Simulation summary

Q: What does HSE06 give for the (010) monoclinic MgY2F8 surface (C2/m, #12) (10.5 Å film)?
A: The E_surf is 0.64 J/m2.

Task: estimate the SG4 result for the (110) tetragonal MgTaNi2 surface (P4/mmm, #123) (4.3 Å film).
Answer: computed band-gap energy 0.00 eV

Q: What does r2SCAN+SOC give for Y_i^0 in triclinic Y3RhSi3 (P-1, #2) (28-atom cell)?
A: The N(E) within ~0.4 eV of EF is 0.488 states/eV per atom.

Task: estimate the r2SCAN+rVV10 result for the (001) tetragonal CaCoF4 surface (I41/a, #88) (5.5 Å film).
Answer: electron affinity (EA) 3.43 eV

Q: What does HSE06 give for HgZn3S3Se (Cm)?
A: The computed band-gap energy is 1.15 eV.

Task: estimate the r2SCAN result for Li_i^0 in orthorhombic Sc2IrInO8 (Cmmm, #65) (24-atom cell, from the pure elements).
Answer: defect formation energy -3.32 eV

Task: estimate the sX-LDA result for the (11-20) trigonal Mg2Cd2S3Te surface (P3m1, #156) (10.5 Å film).
Answer: ionization potential (IP) 5.79 eV

Q: What does PBEsol give for the (10-10) hexagonal MnCoGe surface (P63/mmc, #194) (3.5 Å film)?
A: The computed band-gap energy is 0.00 eV.

Task: estimate the MACE-MPA-0 (machine-learned potential) result for Ge_Al (next to 8 Al and 4 Zr) in tetragonal ZrTi2Al5 (I4/mmm, #139) (1 in 25).
Answer: substitution energy E_sub 0.40 eV

Task: estimate the PET-OMat-S (machine-learned potential) result for monoclinic MgMnBi2S4Cl2 (C2/m, #12) (remark: not the ground state).
Answer: mean atomic volume 23.4 Å3/atom

Q: What does PBEsol give for the (010) monoclinic Ge2Bi2Se5 surface (Cm, #8) (11.5 Å film)?
A: The electron affinity (EA) is 3.95 eV.

Task: estimate the r2SCAN+rVV10 result for Co_Pt in hexagonal LaPtCu4 (P-6m2, #187) (1 in 6).
Answer: substitution energy E_sub 2.04 eV

Task: estimate the HSE06 result for Ga_Cu in cubic Cu3AsS4 (P-43m, #215) (1 in 12).
Answer: N(E) within ~0.4 eV of EF 0.162 states/eV per atom

Q: What does PBEsol+DMFT give for trigonal WMoAs2Br2 (P3m1, #156)?
A: The largest screened d-shell local moment in the paramagnetic phase is 0.017 μB and the maximum equal-time d-shell moment is 1.716 μB.

Task: estimate the PET-OMat-S (machine-learned potential) result for LaNiCuGa (R3m).
Answer: mean atomic volume 19.1 Å3/atom

Q: What does HSE03 give for the (110) cubic Cs2GeBr6 surface (Fm-3m, #225) (11.3 Å film)?
A: The ionization potential (IP) is 6.97 eV.